Simulation summary

Task: estimate the r²SCANh result for InZnSiN3 [Cc].
Answer: calculated band gap 2.7 eV

Task: estimate the PBE result for ZnMnK4Te4 [No. 23].
Answer: density 3.531 g/cm³, mean distance to the nearest neighbour 3.066 Å, lattice constant a 6.973 Å, lattice constant b 7.450 Å, lattice constant c 14.25 Å and mean distance from Mn to its 4 nearest neighbours 2.748 Å

Task: estimate the PBEsol result for Si on the Ga site (next to 3 As and 1 P) in ordered Ga0.5Al0.5P0.5As0.5 [No. 156] (1 in 8).
Answer: substitution energy 1.2 eV

Task: estimate the PBE result for N substituting for O (next to 2 Hf and 1 Sn) in HfSnO4 [Cmmm] (under -0.8% of biaxial strain in the (010) plane ({110} on the underlying tetragonal axes), 6.25% N).
Answer: net spin moment of the cell 1 μB and largest spin moment on one atom 0.688 μB

Q: What does PBE+D3 give for a neutral Si vacancy in SnSiC2 [P3m1] (36-atom cell, from the pure elements) (remark: doubtful: it includes the strain energy of another functional's geometry)?
A: The formation energy is 7.1 eV.

Task: estimate the r2SCAN result for HfCo2Si2 [No. 139].
Answer: density of states within about 0.4 eV of the Fermi level 0.467 states/eV per atom

Q: What does RPBE give for H4MnO2Cl2 [No. 12]?
A: The largest spin moment on one atom is 4.443 μB.

Q: What does HSE06@PBE give for the (11-20) face of ordered Ga0.5Al0.5P [No. 156] (5.7 Å film)?
A: The ionization energy is 6.2 eV.